Computed values

At the HSE06+D3(BJ) level, C5H6N2O5 [P-1] (at 1 GPa) shows a calculated electronic band gap of 3.64 eV.
At the DFT (r2SCAN) level, RbSc5Te8 [C2/m] (-1% uniaxial strain along [100]) shows a calculated electronic band gap of 0.68 eV.
At the HISS level, Cd2Y4Au4ZnAgIn6 [Imm2] shows a calculated electronic band gap of 0.00 eV.
According to PBEsol+SOC, C$_{2}$Sc$_{3}$Ti [P6$_{3}$/mmc, no. 194] (at p = 6 GPa) has a calculated electronic band gap of 0.00 eV.
According to HISS+SOC, CSe$_{2}$ (carbon diselenide) [P4$_{2}$/mnm, no. 136] (initial structure: P41212) has a calculated electronic band gap of 2.72 eV.
At the DFT (r2SCAN) level, CaCo$_{2}$SiY [Imm2, no. 44] (constrained to the CaYCo$_{2}$Ga lattice) shows a calculated electronic band gap of 0.00 eV.
According to HSE06+D3(BJ), AsBaFTe$_{2}$ [C2/m, no. 12] (constrained to the BaSbTe$_{2}$F lattice) has a calculated electronic band gap of 0.47 eV.
At the B1WC level, Ag$_{3}$AlGa$_{2}$S$_{6}$ [P31c, no. 159] (+1.6% strain applied along the [11$\bar{2}$0] axis) shows a calculated electronic band gap of 2.07 eV.
At the TPSSh level, CsIO$_{6}$Pt [P312, no. 149] shows a calculated electronic band gap of 3.06 eV.
According to hybrid DFT (HSE06), FInN [C2/m, no. 12] has a calculated electronic band gap of 2.80 eV.
According to PBEsol0, AlGaSSe2 [Pmm2] has a calculated electronic band gap of 3.70 eV.
According to sX-LDA, PbSnO2 [Pmmn] (on the lattice of BaSnO2) has a calculated electronic band gap of 1.00 eV.